vacancy-ordered double perovskite Rb2PtBr6 in Fm-3m by HSE06 hybrid DFT => computed band gap 2.08 eV